Os2AlInO8 [P-1, no. 2]
functional: rev-vdW-DF2
remark: doubtful: it includes the strain energy of another functional's geometry
mixing energy relative to OsAlO4 and OsInO4 in the P21/c structure: 19.16 meV atom⁻¹